| formula | theory | remark | result |
|---|---|---|---|
| transgranular (lattice) diffusion of Mn in fcc Cu | r²SCAN | this method missed its lab check | Qd, including any defect formation 1.89 eV |
| rhodium self-diffusion along the Σ9 (114) symmetric grain boundary ([1-10] tilt axis) in fcc rhodium | RPBE | the same calculation in r2SCAN missed its lab check | Q ∥ [1-10] (incl. any defect formation) 2.08 eV; Q ∥ [22-1] (incl. any defect formation) 2.47 eV; activation energy in the easiest direction minus the bulk value -1.36 eV |